ThCo3 (R-3m): calculated and measured properties

Lattice constant c: experiment: 24.64 Å (PuNi3 type) | calculated: PBEsol 24.49 Å
Lattice constant a: experiment: 5.038 Å (PuNi3 type) | calculated: PBEsol 4.889 Å